Computed values

A neutral vacant lead site (Va_Pb) (next to 1 S, 2 Se and 3 Te) in ordered PbS₀.₂₅Se₀.₂₅Te₀.₅ (#10) (32-atom supercell, referenced to the pure elements) was studied in MS1 (remark: doubtful: it includes the strain energy of another functional's geometry), where its defect formation energy equals 2.1 eV.